Q: What does DFT-r2SCAN give for AlSiTe3 in P-31m?
A: The mean electron mass is 0.41 electron masses.

Q: What does PBEsol with the coupling to phonons give for AcPbBi2 in P4/mmm?
A: The Sommerfeld coefficient γ is 10.58 mJ/(mol K²).

Q: What does DFT-r2SCAN give for Th3Ru in C2/m?
A: The energy of formation is -0.29 eV per atom.

Task: estimate the DFT-HSE06 result for MgGaSbTe in R3m.
Answer: computed least direct gap 1.09 eV

Q: What does DFT-r2SCAN give for Co3PtN in Pm-3m?
A: The volume is 10.9 Å³ per atom.

Q: What does DFT-r2SCAN give for LiHg2In2 in Immm?
A: The volume is 22.6 Å³ per atom.

Measurements on TeSeO4 (Cc) find a density of 4.927 g/cm³ (X-ray diffraction).
Task: estimate the HSE06+D3 result for TeSeO4 in P21.
Answer: computed least direct gap 4.29 eV and density 5.34 g/cm³

Q: What does DFT-r2SCAN give for SrNpN3 in I4/mcm (without spin polarization)?
A: The computed least direct gap is 0.60 eV.

Task: estimate the r2SCAN, for the best-conducting or the mean polarisation result for ScRh4Ir in C2/m.
Answer: energy of the lowest plasmon for the best-conducting or the mean polarisation 9.77 eV

Q: What does DFT-r2SCAN give for LiAgF4 in I4/mcm?
A: The net moment is 0.00 μB per atom.

Task: estimate the DFT-r2SCAN result for YAuSiH in P-3m1.
Answer: net moment 0.00 μB per atom

Task: estimate the DFT-r2SCAN result for Li3TmCuO4 in Pmm2.
Answer: volume 10.8 Å³ per atom

Q: What does DFT-PBEsol give for LaIr2Si2N in I4/mmm?
A: The ratio of the highest to the lowest resistivity by direction is 1.19, the phonon-limited resistivity at 300 K along the best direction is 28.97 μΩ cm and the resistivity at 300 K of a square wire 8 nm wide is 45.3 μΩ cm.

Q: What does DFT-r2SCAN give for La3SiBr3 in Pm-3m?
A: The resistivity at 300 K is 42.0 μΩ cm.

Q: What does DFT-r2SCAN give for RhSbS in P213?
A: The static permittivity is 22.7.

Q: What does a thermal average over PBEsol's bands (fitted to HSE06's, with spin-orbit coupling) give for K5LiO2S in P4/mmm?
A: The holes' conductivity mass on HSE06's bands is 4.125 mₑ.

Task: estimate the DFT-r2SCAN result for ZrBr4 in I4/mmm.
Answer: electronic permittivity 4.79

Q: What does DFT-r2SCAN give for Cu2TiS4 in P-3m1?
A: The computed band gap is 0.00 eV.

Task: estimate the GW (G₀W₀@r2SCAN) result for RbAu in Pm-3m (start: r²SCAN).
Answer: computed band gap 1.35 eV

Q: What does r2SCAN, quasi-harmonic to first order give for BaTb2MgO5 in Immm?
A: The mean linear thermal expansion at 300 K by r2SCAN is 12.2 10⁻⁶/K, the mean linear thermal expansion from 300 to 1000 K by r2SCAN is 13.4 10⁻⁶/K, the mean Grüneisen parameter at 300 K by r2SCAN is 2.01 and the thermal pressure coefficient at 300 K by r2SCAN is 4.93 MPa/K.

Q: What does DFT-r2SCAN give for LaPtGe in I41md?
A: The volume is 23.1 Å³ per atom.

Experiment gives Bi2GeTe4 (R-3m) a band gap of 0.19 eV (trigonal).
Q: What does HSE06 with spin-orbit coupling give for Bi2GeTe4 in R-3m?
A: The spin splitting at the conduction edge in HSE06 is 0.000 meV, the band gap with spin-orbit coupling in HSE06 is 0.09 eV, the spin splitting at the valence edge in HSE06 is 0.000 meV, the Rashba coefficient of the conduction edge in HSE06 is 0.00 eV Å, the Rashba coefficient of the valence edge in HSE06 is 0.00 eV Å and the excess of the least direct gap over the band gap with spin-orbit coupling in HSE06 is 0.01 eV.

In the lab, SrGa2O4 (phase not stated) shows an optical gap of 4.7 eV (optical absorption).
Task: estimate the DFT-HSE06 result for SrGa2O4 in I-4.
Answer: computed band gap 4.88 eV

Q: What does full matrix elements in PBEsol, on HSE06's bands give for MgZn5O6 in Cm (carriers: electrons)?
A: The electron mobility from full matrix elements is 310 cm²/(V s).

Task: estimate the DFT-r2SCAN result for tetragonal PrVO4 in I41/amd.
Answer: volume 14.8 Å³ per atom

Task: estimate the DFT-r2SCAN result for Li2Mg5Ge2Te8 in P-3m1.
Answer: electronic permittivity by r2SCAN 10.59

Q: What does r2SCAN+rVV10 give for orthorhombic TlF in Pbcm?
A: The lowest optical vibration at Γ is 41 cm⁻¹ and the highest vibration at Γ, with the longitudinal shift is 343 cm⁻¹.

Task: estimate the DFT-r2SCAN result for Ca4Ga3Si5 in P-6m2.
Answer: density 3.35 g/cm³, energy above competing phases 26 meV/atom, cohesive energy 3.83 eV/atom and states at Fermi level 0.28 per eV per atom

Q: What does r2SCAN+rVV10 give for Rb10CdBr12F48 in P422?
A: The density is 3.61 g/cm³, the energy above competing phases is 14 meV/atom and the cohesive energy is 2.69 eV/atom.

Task: estimate the r2SCAN+rVV10 result for Li2AcGa in Fm-3m.
Answer: volume 22.2 Å³ per atom

Task: estimate the rev-vdW-DF2 result for SnSeS in R-3m.
Answer: density 5.04 g/cm³

Q: What does r2SCAN's bands with HSE06's correction to the gap (with spin-orbit coupling) give for tetragonal TlInSe2 in I4/mcm (temperature: 600, doping: 19)?
A: The computed band gap with spin-orbit coupling, negative for an overlap is 0.88 eV.